Within DFT (r2SCAN), a (100)-oriented surface of CoIr [Pmma] (slab: large) is found to have an adsorption energy of H2O by r2SCAN of -0.44 eV, an adsorption energy of NH3 by r2SCAN of -0.97 eV and an adsorption energy of H2O less that of NH3 by r2SCAN of 0.54 eV.
Within DFT-PBEsol, the (112) surface of Zn12As7Te2 [C2/m] is found to have a surface energy of 0.42 J/m².
KAg$_{23}$YNi$_{7}$F$_{48}$ [P$\bar{1}$] was studied in r2SCAN+U, where its largest atomic moment equals 1.70 μB, its magnetisation equals 0.07 T and its lead of parallel spins over the best other order equals -43.4 meV per magnetic atom.
Cu$_{2}$Te$_{2}$Se [P$\bar{1}$] was studied in DFT (r2SCAN), where its volume equals 24.4 Å³ per atom.
Within r2SCAN+rVV10, AlGeAsO6 [Pc] is found to have a net moment of 0.00 μB per atom.
K$_{4}$LiFeSi$_{2}$O$_{8}$ [Pca2$_{1}$] was studied in DFT (r2SCAN), where its density equals 2.94 g/cm³, its energy above competing phases equals 15 meV/atom and its cohesive energy equals 4.98 eV/atom.
Within r2SCAN+rVV10, CdIn$_{4}$As$_{4}$Te [P$\bar{3}$m1] (remark: the magnetic order is undecided) is found to have a largest atomic moment of 0.11 μB, a magnetisation of 0.01 T and a size of the spin polarisation at Fermi level of 63 %.
Hf6Cd4Tl2N3 [P-3m1] was studied in DFT (r2SCAN), where its density equals 11.94 g/cm³, its energy above competing phases equals 21 meV/atom, its cohesive energy equals 4.88 eV/atom and its states at Fermi level equals 0.33 per eV per atom.
A (010)-oriented surface of ZnSn$_{3}$O$_{7}$ [P$\bar{1}$] was studied in DFT (r2SCAN), where its surface energy equals 1.26 J/m².
Within DFT-PBEsol, CuZnP [F$\bar{4}$3m] is found to have a net moment of 0.00 μB per atom.
A (210)-oriented surface of Li$_{2}$RhBi [F$\bar{4}$3m] was studied in r2SCAN+rVV10, where its surface energy equals 1.02 J/m².
A (102)-oriented surface of RaIrGa$_{4}$ [Pmma] was studied in DFT-PBEsol, where its surface energy equals 0.84 J/m².